Calculated properties

## Bi$_4$V$_2$O$_{11}$ in #2, Ge$_{Bi}$ defect (site 1 of 2), 1 in every 8 substituted
r2SCAN+D3(BJ)-ATM results
total spin magnetic moment of the cell: 1 Bohr magnetons
largest local magnetic moment (spin contribution): 0.705 Bohr magnetons

## double perovskite LiLa$_2$SbO$_6$, neutral H$_{i}$ defect, 40-atom supercell
WC results
total spin magnetic moment of the cell: 1 Bohr magnetons
largest local magnetic moment (spin contribution): 0.272 Bohr magnetons

## Ga3AlSe2S2 in P3m1, neutral Al vacancy, 32-atom cell
rVV10 results
remark: doubtful: the moment doesn't fit the electron count, so bands are partly filled on this k-mesh
total spin magnetic moment of the cell: 0.558 Bohr magnetons
largest local magnetic moment (spin contribution): 0.046 Bohr magnetons

## BaHAt in #129, neutral Ba$_{i}$ defect, 24-atom supercell
MS1 results
total spin magnetic moment of the cell: 1.999 Bohr magnetons
largest local magnetic moment (spin contribution): 0.117 Bohr magnetons

## iron disilicide (FeSi$_2$) in #64, S$_{Si}$ defect (site 2 of 2), 1 in every 16 substituted
GGA-PBEsol results
remark: doubtful: the moment doesn't fit the electron count, so bands are partly filled on this k-mesh
total spin magnetic moment of the cell: 1.409 Bohr magnetons
largest local magnetic moment (spin contribution): 0.358 Bohr magnetons

## Al<sub>2</sub>B<sub>5</sub>N<sub>7</sub> in R3m, #160, Zn substitutional on B (site 2 of 5), dopant: Zn, 20%
GGA-PBEsol results
remark: doubtful
total spin magnetic moment of the cell: 0.252 Bohr magnetons
largest local magnetic moment (spin contribution): 0.131 Bohr magnetons

## MnCN2 in R-3m, S substituting for N, 1 in 16
r²SCAN results
remark: doubtful
total spin magnetic moment of the cell: 0.142 Bohr magnetons
largest local magnetic moment (spin contribution): 4.352 Bohr magnetons

## Ti$_3$CrN$_4$ in #47, neutral v$_{Cr}$ defect, 32-atom supercell
GGA-PBEsol results
remark: doubtful
total spin magnetic moment of the cell: 4.406 Bohr magnetons

## gamma-nickel(II) orthosilicate, Sn$_{Ni}$ defect, 1 in every 8 substituted
TASK results
total spin magnetic moment of the cell: 13.97 Bohr magnetons
largest local magnetic moment (spin contribution): 1.695 Bohr magnetons

## GaAl$_5$P$_5$As in #156, Zn$_{Al}$ defect (site 4 of 5), 1 in every 20 substituted
GGA-PBEsol results
remark: doubtful
total spin magnetic moment of the cell: 0.323 Bohr magnetons
largest local magnetic moment (spin contribution): 0.026 Bohr magnetons

## 3R beta-CuCNS in #160, W$_{Cu}$ defect, 1 in every 8 substituted
GGA-PBEsol results
remark: doubtful: the moment doesn't fit the electron count, so bands are partly filled on this k-mesh
total spin magnetic moment of the cell: 0.778 Bohr magnetons
largest local magnetic moment (spin contribution): 0.142 Bohr magnetons

## H$_2$CuFe$_2$As$_2$O$_{10}$ in #2, neutral v$_{O}$ defect (next to 1 H), 34-atom supercell
r2SCAN+rVV10 results
remark: not the ground state; doubtful: the cells may be in different spin or electronic states, so their differences needn't come from the stated change
total spin magnetic moment of the cell: 20 Bohr magnetons

## Rb$_4$Cl$_3$Br in #139, Ba$_{Rb}$ defect (next to 2 Br and 4 Cl), 1 in every 16 substituted
r2SCAN+D4 results
remark: doubtful
total spin magnetic moment of the cell: 0.236 Bohr magnetons
largest local magnetic moment (spin contribution): 0.050 Bohr magnetons

## MnAgBr₃ in No. 12, mercury atom occupying a silver lattice site, 25% Hg
GGA-PBEsol results
total spin magnetic moment of the cell: 19 Bohr magnetons
largest local magnetic moment (spin contribution): 4.474 Bohr magnetons

## GeSiO$_4$ in #47, neutral v$_{Si}$ defect (site 2 of 2), 48-atom supercell
LDA results
remark: doubtful: the moment doesn't fit the electron count, so bands are partly filled on this k-mesh
total spin magnetic moment of the cell: 3.318 Bohr magnetons
largest local magnetic moment (spin contribution): 0.348 Bohr magnetons

## L10 NiPt, Cd$_{Pt}$ defect, with 12.5% cadmium
vdW-DF-cx+SOC results
remark: doubtful
total spin magnetic moment of the cell: 4.922 Bohr magnetons
largest local magnetic moment (spin contribution): 0.432 Bohr magnetons

## IrAsTe in #31, neutral Ir$_{Te}$ defect, 24-atom supercell
MGGAC results
total spin magnetic moment of the cell: 1 Bohr magnetons
largest local magnetic moment (spin contribution): 0.561 Bohr magnetons

## potassium tantalum oxide (KTaO$_3$) in #65, neutral v$_{Ta}$ defect, 40-atom supercell
GGA-PBEsol results
total spin magnetic moment of the cell: 1 Bohr magnetons
largest local magnetic moment (spin contribution): 0.292 Bohr magnetons

## Sc$_3$InAl$_4$N$_8$ in #6, O$_{N}$ defect (site 3 of 8), with 4.17% oxygen
LDA results
remark: doubtful
total spin magnetic moment of the cell: 0.317 Bohr magnetons
largest local magnetic moment (spin contribution): 0.158 Bohr magnetons

## InGa$_3$Al$_3$N$_7$ in #160, neutral v$_{Ga}$ defect (site 2 of 3), 42-atom supercell
r2SCAN+rVV10 results
total spin magnetic moment of the cell: 3 Bohr magnetons
largest local magnetic moment (spin contribution): 0.615 Bohr magnetons

## Sr$_2$CN$_2$ClBr in #8, Ga$_{C}$ defect, with 25% gallium
vdW-DF-C09 results
total spin magnetic moment of the cell: 1 Bohr magnetons
largest local magnetic moment (spin contribution): 0.559 Bohr magnetons

## delafossite YCuO$_2$ in #166, Si$_{O}$ defect, 1 in every 14 substituted
r2SCAN+rVV10 results
total spin magnetic moment of the cell: 2 Bohr magnetons
largest local magnetic moment (spin contribution): 0.362 Bohr magnetons

## Mo₂SSeTe₂ in P1, P replacing Se, 1 in 6
LDA results
remark: doubtful
total spin magnetic moment of the cell: 0.000 Bohr magnetons
largest local magnetic moment (spin contribution): 0.000 Bohr magnetons

## AlSeI in C2/m, Bi substituting for Se, 1 in 12
LDA results
total spin magnetic moment of the cell: 1 Bohr magnetons
largest local magnetic moment (spin contribution): 0.557 Bohr magnetons